compound & method & remark & n-type SBH [eV] & p-type SBH [eV] & experimental value \\
\hline
interface between NiSb and ZnS (110) & r2SCAN with HSE06 band edges & this method failed a lab check: a barrier's change between two contacts on one III–V crystal; this method failed a lab check: a barrier's change between two nitrides or other such compounds on Si or Ge & 1.55 & 1.81 & - \\
Pnnm CuSe2(010) on R-3c InF3(01-12) & r2SCAN+rVV10 with HSE06 band edges & this method failed a lab check: a barrier's change between two metals on one substrate & 1.23 & 5.21 & - \\
fcc Au (111)/hexagonal BN (0001) interface & r2SCAN+rVV10 with HSE06 band edges & this method failed a lab check: a barrier's change between two metals on one substrate & 3.47 & 2.05 & Au on BN: Schottky barrier for holes = 3.1 eV (300 K, chemically prepared surface, C-V) \\
interface between ZrGe2 and InAs (110) & r2SCAN with HSE06 band edges & this method failed a lab check: a barrier's change between two contacts on one III–V crystal; this method failed a lab check: a barrier's change between two nitrides or other such compounds on Si or Ge & -0.415 & 0.665 & - \\
C2/m Ni3Sn4(001) on Cmce FeSi2(110) & r2SCAN+rVV10 with HSE06 band edges & this method failed a lab check: a barrier's change between two metals on one substrate & 1.05 & 0.574 & - \\
I4/mmm Gd2BiO2(001) on Fm-3m MgO(100), fit 2 & r2SCAN+rVV10 with HSE06 band edges & this method failed a lab check: a barrier's change between two metals on one substrate; 4f levels left out & 4.97 & 1.72 & - \\
Y3Ge5 on Ge(110) & r2SCAN with HSE06 band edges & - & 0.693 & -0.0399 & - \\
trigonal Sc2C (10-10)/hexagonal AlN (11-20) interface, lattice match 2 & r2SCAN+rVV10 with HSE06 band edges & this method failed a lab check: a barrier's change between two metals on one substrate & 2.32 & 3.32 & - \\